Computed values

According to BEEF-vdW, V₂MnSn₅Si in C2 (+3.6% biaxial strain in the (001) plane) has a total magnetic moment per atom of 0.48 μB per atom.
According to r2SCAN+D3(BJ), C₂₂H₁₂S₂ in P2₁ (at 6 GPa) has a harmonic mean of the directional hole effective masses of 1.652 m0.